Simulation summary

We ran HSE06 on r²SCAN geometries on a Ga atom (neighbours O at 1.79, 1.87 and 1.94 Å; nearest metal Ga at 3.01 Å; 1.7 Å from the defect) at an O vacancy (charge +1; the missing O was bonded to 3 Ga; nearest metals Ga at 1.5 Å, Ga at 1.7 Å, Ga at 3.0 Å, Ga at 3.2 Å and Ga at 3.6 Å) in amorphous gallium zinc oxide with an atomic Ga:Zn ratio of 5:1 (remark: not checked against measurements; a learned potential made the glass; this method's Ga and In couplings were 30 to 70% too small in two measured radicals; the isotropic part lacks core polarization; this form is never the stable one in HSE06) and found that its isotropic ⁶⁹Ga hyperfine coupling is 762 MHz, its principal ⁶⁹Ga hyperfine value (smallest in size) is 710 MHz, its principal ⁶⁹Ga hyperfine value (middle in size) is 716 MHz and its principal ⁶⁹Ga hyperfine value (largest in size) is 860 MHz.
We ran r2SCAN on a Ga atom (neighbours O at 1.85, 1.85 and 1.88 Å; nearest metal Ga at 2.78 Å; 1.86 Å from the defect) with the most spin in its sphere at an O vacancy holding one H (charge 0; as H on metal; the missing O was bonded to 1 Ga and 2 Zn; nearest metals Zn at 1.8 Å, Ga at 1.9 Å, Zn at 2.0 Å, Zn at 2.7 Å and Zn at 3.3 Å) in InGaZnO4 in the amorphous phase (remark: not checked against measurements; a learned potential made the glass; it may ionize in a larger cell; this method's Ga and In couplings were 30 to 70% too small in two measured radicals; the isotropic part lacks core polarization; this form is never the stable one in HSE06) and found that its isotropic ⁶⁹Ga hyperfine coupling is 2459 MHz, its principal ⁶⁹Ga hyperfine value (smallest in size) is 2383 MHz, its principal ⁶⁹Ga hyperfine value (middle in size) is 2384 MHz and its principal ⁶⁹Ga hyperfine value (largest in size) is 2608 MHz.
We ran r2SCAN on a Ga atom (neighbours O at 1.81, 1.83, 1.90 and 1.99 Å; nearest metal Zn at 2.73 Å; 4.68 Å from the defect) at an O vacancy (charge +1; the missing O was bonded to 2 Ga and 1 Zn; nearest metals Ga at 1.8 Å, Zn at 1.9 Å, Ga at 2.2 Å, Ga at 2.7 Å and Zn at 3.3 Å) in amorphous gallium zinc oxide with an atomic Ga:Zn ratio of 2:1 (remark: not checked against measurements; a learned potential made the glass; this method's Ga and In couplings were 30 to 70% too small in two measured radicals; the isotropic part lacks core polarization; this form is never the stable one in HSE06) and found that its isotropic ⁶⁹Ga hyperfine coupling is 57.5 MHz, its principal ⁶⁹Ga hyperfine value (smallest in size) is 55.3 MHz, its principal ⁶⁹Ga hyperfine value (middle in size) is 55.5 MHz and its principal ⁶⁹Ga hyperfine value (largest in size) is 61.7 MHz.
We ran r2SCAN on a Ga atom (neighbours O at 1.87, 1.91 and 1.91 Å; nearest metal Zn at 2.89 Å; 3.44 Å from the defect) with the most spin in its sphere at an O vacancy holding one H (charge 0; as H on metal; the missing O was bonded to 2 Ga and 1 Zn; nearest metals Ga at 1.5 Å, Zn at 2.0 Å, In at 3.0 Å, Zn at 3.2 Å and Zn at 3.3 Å) in amorphous mixed oxide of indium, gallium and zinc in the atomic proportions 1:1:2 (remark: not checked against measurements; a learned potential made the glass; this method's Ga and In couplings were 30 to 70% too small in two measured radicals; the isotropic part lacks core polarization; this form is never the stable one in HSE06) and found that its isotropic ⁶⁹Ga hyperfine coupling is 3298 MHz, its principal ⁶⁹Ga hyperfine value (smallest in size) is 3224 MHz, its principal ⁶⁹Ga hyperfine value (middle in size) is 3226 MHz and its principal ⁶⁹Ga hyperfine value (largest in size) is 3443 MHz.
We ran HSE06 on r²SCAN geometries on a Ga atom (neighbours O at 1.83, 1.87, 1.88 and 1.90 Å; nearest metal In at 3.11 Å; 6.9 Å from the defect) at an O vacancy holding one H (charge 0; as H on metal; the missing O was bonded to 1 In and 2 Ga; nearest metals Ga at 1.7 Å, Ga at 2.1 Å, In at 3.0 Å, Ga at 3.2 Å and Ga at 3.3 Å) in amorphous In-Ga-Zn oxide (In:Ga:Zn = 1:4:1) (remark: not checked against measurements; a learned potential made the glass; it may ionize in a larger cell; this method's Ga and In couplings were 30 to 70% too small in two measured radicals; the isotropic part lacks core polarization; this form is never the stable one in HSE06) and found that its isotropic ⁶⁹Ga hyperfine coupling is 101 MHz, its principal ⁶⁹Ga hyperfine value (smallest in size) is 99.0 MHz, its principal ⁶⁹Ga hyperfine value (middle in size) is 99.0 MHz and its principal ⁶⁹Ga hyperfine value (largest in size) is 107 MHz.